- CrAsS4 (space group #12), starting from the C2 structure: TASK calculated band gap Eg 0.99 eV